DFT results

[WC] rhombohedral P2 Ru3 Ti2 in R3m: computed energy band gap = 0.3 eV
[r²SCAN] BaHfAs2O8 in C2/m: cell volume per atom = 16 Å³ per atom
[LDA] BaSr3Mg2As4 in Cm: cell volume per atom = 28 Å³ per atom
[r²SCAN] monoclinic Ag1 In1 Mg1 S3 in Cm: calculated density = 3.962 g/cm3, average nearest-neighbour interatomic distance = 2.455 angstrom, a = 13.52 angstrom, unit cell dimension b = 4.055 angstrom, lattice constant c = 5.802 angstrom, β angle of the conventional unit cell = 115.2 °
[r²SCAN+rVV10] triclinic Al3 Ga1 La4 O12 in P-1: formation energy from the elements = -3.5 eV per atom
[r²SCAN] Ti4W in I4/m (remark: without LO-TO splitting): maximum zone-center phonon frequency (no LO-TO splitting) = 267 cm-1
[mBEEF] tetragonal Cd1 Hf1 Ru2 in P4/mmm: total magnetic moment per atom = 0.2 Bohr magnetons per atom
[r²SCAN] AgPS3 in Immm (remark: without LO-TO splitting): maximum zone-center phonon frequency (no LO-TO splitting) = 634 cm-1
[GGA-PBEsol] In2SnGeS4 in P2/m: formation energy from the elements = -0.4 eV per atom
[GGA-PBEsol] rhombohedral Pd3 Se5 W1 in R3: cell volume per atom = 18 Å³ per atom
[HSE] tetragonal Cu1 Zn3 in I4/mmm: cell volume per atom = 14 Å³ per atom
[HISS] tetragonal Hg1 W8 in I4/mmm, +1.2% uniaxial deformation along [001]: computed energy band gap = 0.0 eV